Calculations on ordered In<sub>0.5</sub>Ga<sub>0.5</sub>Se (space group P3m1) with r²SCAN+D3(BJ) yield a mean electron mass of 0.13 m_e.
Calculations on TaTiCo<sub>6</sub> (space group P-6m2) with PET-OMat-S (machine-learned potential) yield a bulk modulus of 207 GPa.
With DFT-PBE, we obtain for ordered InP<sub>0.25</sub>As<sub>0.5</sub>Sb<sub>0.25</sub> (space group Amm2) an energy of formation of -0.2 eV/atom.
With MACE-MPA-0 (machine-learned potential), we obtain for PbRuO4 (space group Cmmm) (at 12 GPa) a volume of 12 Å³/atom.